Simulation summary

amorphous SiO2 with 4.1 OH per nm², reaction [C5H13O2Si]* + Mo(CO)6 → [C5H13O2Si]Mo(CO)5* + CO at a full inhibitor layer of trimethoxy(propyl)silane (bound by Si(nPr)(OMe)3 + H* → SiC5H13O2* + CH4O; 2.8 per nm²), less one molecule per cell,, 1.45 nm² cell, gas at 10 Pa by transition-state theory on ωB97M-V//r2SCAN+rVV10 (remark: not checked against measurements; one patch of a glass that a learned potential made; the slab has a lower form; with estimated vibrations) → log10 of the rate constant of the reaction from the adsorbed state in s⁻¹ (250 °C) -3.3